DFT results

compound & system & functional & highest ν$_{harm}$ [cm-1] \\
\hline
NH$_2$OH (solvent: water) & singlet, protonated at O on N; ligand, in any protonation state: hydroxylamine & B3LYP-D4/C-PCM with no outer waters & 3778 \\
Pd(NH$_2$OH)$_2$(H$_2$O)$_2$²⁺ (aq) & square planar, singlet, ligand bound by 2 amine N, protonated at O on N ×2; ligand, in any protonation state: hydroxylamine & B3LYP-D4/C-PCM with no outer waters & 3779 \\
[FeF$_2$(OH)(H$_2$O)]− in water & distorted tetrahedral, quintet & B3LYP-D4/C-PCM with no outer waters & 3832 \\
[MoCl$_3$(H$_2$O)$_3$] (solvent: water) & octahedral, quartet & B3LYP-D4/C-PCM with no outer waters & 3800 \\
Ti(OH)(H$_2$O)$_5$²⁺ (aq) & octahedral, doublet & B3LYP-D4/C-PCM with no outer waters & 3825 \\
Y(HO$_2$)(H$_2$O)$_6$²⁺ (aq) & distorted dodecahedral, singlet, ligand bound by 1 O and 1 OH, protonated at coordinated O; ligand, in any protonation state: peroxide & B3LYP-D4/C-PCM with no outer waters & 3836 \\
aqueous [ZrCl(OH)(H2O)6]²⁺ & dodecahedral, singlet & B3LYP-D4/C-PCM with no outer waters & 3817 \\
[Ru(CH$_3$N$_5$)$_2$(OH)$_2$(H$_2$O)$_2$]⁺ cation in water & octahedral, doublet, ligand bound by 2 ring N, protonated at ring N ×2; ligand, in any protonation state: 5-aminotetrazolate & B3LYP-D4/C-PCM with no outer waters & 3786 \\
[TaO(C$_2$HO$_4$)(C$_2$O$_4$)(H$_2$O)$_2$] (solvent: water) & pentagonal bipyramidal, singlet, ligand bound by 4 carboxyl O, protonated at carboxyl O; ligand, in any protonation state: oxalate & B3LYP-D4/C-PCM with no outer waters & 3817 \\
aqueous [Au(OH)(H2O)3]²⁺ & square planar, singlet & B3LYP-D4/C-PCM with no outer waters & 3731 \\
[TaF$_5$(H$_2$O)$_2$] (solvent: water) & capped octahedral, singlet & B3LYP-D4/C-PCM with no outer waters & 3800 \\
aqueous [Ge(HO2)2(OH)2(H2O)] & trigonal bipyramidal, singlet, ligand bound by 2 O, protonated at O ×2; ligand, in any protonation state: peroxide & B3LYP-D4/C-PCM with no outer waters & 3790 \\
WO$_2$Cl(OH)$_3$²⁻ ion in water solution & distorted octahedral, singlet & B3LYP-D4/C-PCM with no outer waters & 3800 \\
Bi(C$_2$H$_3$O$_2$)(H$_2$O)$_6$²⁺ (aq) & dodecahedral, singlet, ligand bound by 2 carboxyl O; ligand, in any protonation state: acetate & B3LYP-D4/C-PCM with no outer waters & 3824 \\
[GeF$_4$(H$_2$O)$_2$] (solvent: water) & octahedral, singlet & B3LYP-D4/C-PCM with no outer waters & 3771 \\
[Co(OH)$_4$(H$_2$O)$_2$]− in water & octahedral, singlet & B3LYP-D4/C-PCM with no outer waters & 3807 \\